Computed values

α-quartz silicon dioxide [P3$_{2}$21], Pt at an interstitial site, net magnetization 1 μB (q = -1), 0 μB (q = -2), metastable geometry for q = -2 by r2SCAN (remark: one charge is never the lowest (negative U); this method missed its lab check) → E(−/2−) - E$_{VBM}$ 5.24 eV, E$_{CBM}$ - E(−/2−) 1.36 eV